First-principles data

Q: What does GW (G0W0 from r²SCAN) give for SnSb2Te4 (R-3m) (+1.5% uniaxial strain along [1-100]) (remark: doubtful)?
A: The calculated smallest direct gap is 0.380 eV.

Q: What does mBEEF give for HfSSe (C2/m) (at 3 GPa)?
A: The mean electron effective mass is 0.53 electron masses.